[DFT (r2SCAN)] amorphous InGaZnO4, O atom (bonded to 3 In; 2.87 Å from the defect) at interstitial H (charge -1; as H on metal; nearest metals Zn at 1.6 Å, In at 2.0 Å, Zn at 2.5 Å, Zn at 2.5 Å and Ga at 3.0 Å) (remark: such values missed their lab check; a learned potential made the glass; usually not the lowest form at this charge): ¹⁷O quadrupole coupling constant (C_Q) = 3.42 MHz, electric field gradient asymmetry parameter = 0.23